{"formula": "O vacancy decorated with 2 H atoms near the amorphous Al2O3/amorphous InGaZn4O7 interface", "case": "5.2 Å deep in a-Al2O3, measured from interface 1", "xc": "HISS", "remark": "one site in one model; the passivant doesn't stay bonded at the defect; includes a wider rearrangement of the stack; an unsure charge correction; the same calculation in HSE06 missed its lab check", "+4/+2 trap level above the valence band edge of amorphous InGaZn4O7 [eV]": 3.02}
{"formula": "N on O's site near the interface of amorphous HfO2 on amorphous InGaZn4O7", "case": "2.7 Å into the amorphous InGaZn4O7 from interface 1", "xc": "HSE06", "remark": "one site in one model; a metastable level; the glass itself may hold the carrier; this method missed its lab check", "+1/0 trap level above the valence band edge of amorphous InGaZn4O7 [eV]": 1.50}